DFT results

LAK ΔSCF on r2SCAN geometries predicts that an In atom (with a share of the trapped electrons; neighbours O at 2.15, 2.17, 2.18, 2.22 and 2.29 Å; nearest metal In at 2.94 Å; 1.89 Å from the defect) at an O vacancy with one H 2.5 Å away (charge -1; as H on metal; the missing O was bonded to 2 In and 2 Zn; the metals nearest to the vacant site are In at 1.6 Å, In at 1.9 Å, In at 2.5 Å, Zn at 2.5 Å and Zn at 2.8 Å) in amorphous indium gallium zinc oxide with an atomic ratio of In:Ga:Zn = 5:1:6 (remark: not checked against measurements; a learned potential made the glass; it may ionize in a larger cell; metals trap two of the electrons, and in HSE06 such forms are almost never as stable as charge +1; includes a lasting rearrangement of the glass; without the cell's charged background, about 0.2 eV higher per unit of positive charge) has an E$_B$(In 3d) − ⟨E$_B$(In 3d, defect-free film)⟩ of -0.57 eV.

PW6B95-D3(BJ)//ωB97X-D3(BJ) gives the gas-phase ligand exchange Ti(CH3)2Cp2 + SiH2Cl2 → Ti(CH3)Cp2Cl + SiH2ClCH3 (remark: not checked against measurements) a ΔH of reaction at 298 K of -102.5 kJ/mol.

DD-PBE0 on HSE06 geometries gives Co substituting for Mg in periclase (MgO) (charge 0, spin 3/2, about D2h symmetry, nucleus: O with 5 Mg at 2.08 to 2.10 Å and 1 Co at 2.13 Å, 2.13 Å from the atom with the most spin, mean of 4 alike) an isotropic part of the ¹⁷O hyperfine tensor of -11.6 MHz, a ¹⁷O anisotropic hfi parameter (A∥ − a)/2 of -2.63 MHz, a ¹⁷O quadrupole coupling constant of -1.07 MHz and an integrated spin magnetization in the atom's Voronoi volume of 0.038 electrons.

HSE06 on r2SCAN geometries predicts that an O atom (bonded to 2 In and 1 Ga; to 3 In and 1 Ga without the defect; 3.96 Å from the defect) at an O vacancy holding one H (charge -1; as H on metal; the missing O was bonded to 3 In and 1 Ga; nearest metals Ga at 1.8 Å, In at 2.2 Å, In at 2.4 Å, In at 2.7 Å and Ga at 2.8 Å) in amorphous indium gallium oxide with an atomic In:Ga ratio of 1:2 (remark: such values missed their lab check; a learned potential made the glass; metals trap two of the electrons, and in HSE06 such forms are almost never as stable as charge +1; includes a lasting rearrangement of the glass) has a ¹⁷O quadrupolar coupling constant C_Q of 5.74 MHz.

B3LYP-D4/C-PCM with no outer waters gives BaBr(H$_2$O)$_7$⁺ (aq) (distorted dodecahedral, singlet) a harmonic frequency of the highest-energy normal mode of 3850 1/cm.

transition-state theory with Eckart tunneling on PW6B95-D3(BJ)//ωB97X-D3(BJ) predicts that the reaction of GeCl4 with (CH3)2NNH2 to form GeCl3NHN(CH3)2 and HCl in the gas phase (remark: the same calculation in ωB97M-V missed its lab check on rates) has a log10 of the high-pressure-limit rate constant (cm³ molecule⁻¹ s⁻¹) at 100 °C of -23.9, a log10 of the high-pressure-limit rate constant (cm³ molecule⁻¹ s⁻¹) at 200 °C of -22.1, a log10 of the high-pressure-limit rate constant (cm³ molecule⁻¹ s⁻¹) at 300 °C of -20.8 and a log10 of the high-pressure-limit rate constant (cm³ molecule⁻¹ s⁻¹) at 400 °C of -20.0.

r2SCAN on r2SCAN+rVV10 geometries gives a Si atom (bonded to H and 3 N) of intact adsorbed SiH(NMe2)3 on (-111)-oriented monoclinic ZrO$_2$ after surface hydroxylation (4.5 × 10¹⁴ OH/cm² in bridging sites) (areal coverage of 0.75 per square nanometer) (remark: a bond of the surface opens) an atoms-in-molecules (AIM) charge on Si in the ground state of 2.95 e, a Si Bader charge (core-hole state, incl. hole charge) of 2.65 e and a gain in QTAIM electron population of the adsorbate due to the core hole (exaggerates the charge transfer) of 0.14.

DFT-r2SCAN predicts that a vacancy of O next to a vacancy of O in HfZrO4 in Pc (on the O site with 2 Hf + 1 Zr neighbours at a mean 2.11 Å and the O site with 2 Hf + 2 Zr neighbours at a mean 2.19 Å, net spin 0 μB at charge -2 and 1 μB at charge -3) (remark: one charge is never the lowest (negative U); one charge would lose its carrier to a band; the host also self-traps holes; such energies were too low in their lab check) has an E$_{em}$ for hole capture at q = -3 (vertical, if radiative) of 3.71 eV.

PBE0-D3(BJ)/SMD//B3LYP-D4 gives the wet chemical oxidation of the Si-Si bond of SiH(SiH$_3$)$_2$-SiH$_3$ (Si cluster model) with aqueous H$_2$O$_2$ (multistep oxidation in 1 M etchant with 4 extra explicit solvent waters) (remark: this method missed its lab check; no saddle was found, so a constrained structure stands in for it) a ΔG$_{TS1}$ relative to the sum of the isolated reactants (Si–O bond making, T = 25 °C) of 100.3 kJ/mol.

DFT-r2SCAN gives an O atom (bonded to 2 Ga and 1 Zn; 3.82 Å from the defect) at interstitial H (charge -1; as a hydroxyl; nearest metals Ga at 2.5 Å, Zn at 2.5 Å, Zn at 2.6 Å, Ga at 2.7 Å and In at 2.9 Å) in amorphous In-Ga-Zn oxide (In:Ga:Zn = 1:3:2) (remark: not checked against measurements; a learned potential made the glass; metals trap two of the electrons, and in HSE06 such forms are almost never as stable as charge +1; includes a lasting rearrangement of the glass; without the cell's charged background, about 0.2 eV higher per unit of positive charge; with the core hole its sign may differ) an O 1s binding energy shift without final-state effects, relative to the O average in the defect-free film of -0.51 eV and an initial-state O 1s core-level binding energy shift relative to the same atom in the defect-free structure of 0.02 eV.

r2SCAN+rVV10 gives In-substituted CaTiO$_3$ perovskite (2 In replacing Ti, 1 O vacancy, 8-f.u. cell) (space group P1, fully optimized lattice, most stable atomic arrangement found) (remark: not checked against measurements) an effective coordination number (ECoN) of In of 5.4, a maximum deviation of indium from its ideal crystallographic position of 0.10 Å, an average bond length at the Ti sites of 1.938 Å, a d$_{min}$ of Ti bonds of 1.779 Å, an effective coordination number (ECoN) of Ti of 5.5 and a maximum deviation of titanium from its ideal crystallographic position of 0.20 Å.

RPBE predicts that Na/Ni(111) (single adatom) has a d$_{TS}$(ad–Ni), shortest, lowest-barrier hop of 2.82 Å, a height above the topmost atom of the clean surface at the saddle point of the lowest-barrier hop of 2.49 Å, an atoms-in-molecules (AIM) charge at the saddle point of the minimum-barrier hop of 0.80 e and an abs(μ$_{spin}$) on the adatom (Hirshfeld, easiest-hop saddle) of 0.03 Bohr magnetons.

RPBE at r2SCAN's lattice predicts that a defect pair of Al substituting for Y and N substituting for O in cubic Y$_2$O$_3$ (charge +2, C1 symmetry, local vibrational mode: the highest of 5, mainly a stretch of O-N) (remark: its lab check passed, but had no case like this) has a ν$_{harm}$ of 925 1/cm.

r2SCAN on r2SCAN+rVV10 geometries predicts that a surface O atom (bonded to H and Hf, and to Fe of the adsorbate; accepting an H bond from O; 0.1 Å above the adsorbate-free surface's top heavy atom) beside the adsorbed product of the step Fe(CO)5 → Fe(CO)4* + CO on hydroxylated monoclinic HfO2(-111), with 2.3 terminal OH and 2.3 bridging OH per nm² (coverage 0.76 per nm²) (remark: the product may have lower forms) has an atoms-in-molecules (AIM) charge on O in the ground state of -1.25 e.

DFT-r2SCAN gives an O vacancy holding one H in amorphous In-Sn oxide (In:Sn = 1:1) (0 charge state, H–In and H–Sn bond lengths 1.88 and 2.02 Å, shortest H···O distance 2.49 Å) (remark: a learned potential made the glass) a net Bader charge of H of -0.47 e.

LAK on r2SCAN geometries gives an O atom (bonded to 3 In; 3.51 Å from the defect) at interstitial H (charge +1; as a hydroxyl; nearest metals Zn at 2.3 Å, Zn at 2.3 Å, In at 2.5 Å, In at 2.6 Å and In at 2.7 Å) in amorphous indium zinc oxide with an atomic In:Zn ratio of 5:1 (remark: such values missed their lab check; a learned potential made the glass; the sign means little, as η is near 1) a ¹⁷O quadrupolar coupling constant C_Q of 4.02 MHz.

harmonic transition-state theory on rev-vdW-DF2 gives breakdown of SiHCH$_3$ already adsorbed on Co/Si-terminated CoSi$_2$(110) into CH$_3$* and SiH* (remark: this method missed its lab check on barriers) a log10(k$_1$/s⁻¹), forward step, T = 200 °C of 2.8, a log10(k$_1$/s⁻¹), forward step, T = 300 °C of 4.5, a log10(k$_1$/s⁻¹), forward step, T = 400 °C of 5.7 and a log10 of the reverse rate coefficient in s⁻¹ per surface site at 300 °C, for unit coverages of the reacting species of 4.3.

transition-state theory on r2SCAN+rVV10 gives an isolated Ag adatom at the B-type step (triangular microfacet) on Zn(0001) (remark: this method missed its lab check on barriers; only a scale, as the barrier is under 3 kT) a per-path rate constant for adatom hopping on the terrace at 25 °C of 8.2e+11 s⁻¹, a per-path rate constant for adatom hopping on the terrace at 100 °C of 8.9e+11 s⁻¹, a per-path rate constant for adatom hopping on the terrace at 250 °C of 9.8e+11 s⁻¹ and a per-path rate constant for adatom hopping on the terrace at 400 °C of 1e+12 s⁻¹.

DFT-r2SCAN gives an O atom (bonded to 2 Ga and 1 Zn; 3.47 Å from the defect) at an O vacancy holding one H (charge -1; as H on metal; the missing O was bonded to 1 In, 2 Ga and 1 Zn; nearest metals Zn at 1.6 Å, Ga at 2.0 Å, Ga at 2.1 Å, In at 2.5 Å and Ga at 2.9 Å) in amorphous indium gallium zinc oxide with an atomic ratio of In:Ga:Zn = 2:3:1 (remark: such values missed their lab check; a learned potential made the glass; it may ionize in a larger cell; metals trap two of the electrons, and in HSE06 such forms are almost never as stable as charge +1) a ¹⁷O quadrupolar coupling constant C_Q of 4.81 MHz and an EFG tensor asymmetry of 0.53.

r2SCAN ΔSCF on r2SCAN+rVV10 geometries predicts that a surface O atom (bonded to Si, and to Ru of the adsorbate; 0.4 Å below the adsorbate-free surface's top heavy atom) beside the adsorbed product of the step O-Ru(EtCp)* + H2O + H2O → O-Ru(OH)* + EtCpH + H2O (earlier: Ru(EtCp)(dmpd) binds at O-H and loses dmpd as Hdmpd; dmpd = 2,4-dimethylpentadienyl) on α-cristobalite SiO2(101) with 4.9 single silanols per nm² (coverage 0.61 per nm²) (remark: its lab check passed, but had no case like this; the product may have lower forms) has an O 1s core-level binding energy (CLBE, from the surface's pre-adsorption vacuum level, aligned to one measured peak) of 536.94 eV, an O 1s binding energy shift relative to the substrate peak of -1.03 eV, an initial-state component of the O 1s binding energy shift with respect to the substrate line of -0.19 eV and a final-state contribution to the O 1s core-level shift relative to the substrate peak of -0.84 eV.

ωB97M-V/SMD//B3LYP-D4 predicts that the acid hydrolysis of the Si–Si bond in the silicon cluster model Si(SiH$_3$)$_3$-SiH$_3$ by H$_3$O⁺ in aqueous solution (microsolvated by 3 additional H2O, c(etchant) = 1 mol/L, dissociative path) (remark: this method missed its lab check; probably too high, as the hydronium must stay beside the bond) has an electronic complexation energy (reactant complex minus separated reactants) of -21.7 kJ/mol, an electronic energy of the first transition state relative to the separated reactants (Si-Si breaks and 2 H transfers) of 164.1 kJ/mol, an electronic energy of the intermediate relative to the separated reactants (with the bond broken and nothing in its place) of 107.7 kJ/mol, an electronic energy of the second transition state relative to the separated reactants, Si-O forms and H transfer of 123.6 kJ/mol and a relative electronic energy of the product complex (separated reactants set to zero) of -45.6 kJ/mol.

HSE06 on r2SCAN geometries gives an O atom (bonded to 3 Ga at 1.82 to 1.96 Å) in amorphous gallium zinc oxide with an atomic Ga:Zn ratio of 2:1 (pristine, quenched model 3) (remark: such values missed their lab check; a learned potential made the glass) a ¹⁷O quadrupolar coupling constant C_Q of 3.77 MHz.

LAK on r2SCAN geometries predicts that a Ga atom (bonded to 5 O; 3.46 Å from the defect) at an O vacancy (charge 0; the missing O was bonded to 2 Ga and 1 Zn; nearest metals Ga at 1.2 Å, Ga at 1.7 Å, Zn at 2.7 Å, Ga at 3.1 Å and Zn at 3.3 Å) in amorphous gallium zinc oxide with an atomic Ga:Zn ratio of 1:1 (remark: such values missed their lab check; a learned potential made the glass) has a C_Q (e²qQ/h) of ⁷¹Ga of 10.0 MHz.

rev-vdW-DF2 on r2SCAN+rVV10 geometries predicts that the reaction Ge-Ge + H2 → Ge-H + H-Ge of one molecule with one Ge-Ge bond in amorphous phase of GeSe (3 typical bonds, averaged) (remark: barely checked against measurements; a learned potential made the glass; probably about 0.2 eV too low, to judge by coupled cluster on molecules; many such bonds gave no path; a higher saddle may lie on the way) has a ΔE‡ relative to the molecule's lowest minimum beside the bond of 0.95 eV.